beryllium silicon nitride in #33 was studied in r2SCAN, where its bulk modulus K equals 229 GPa.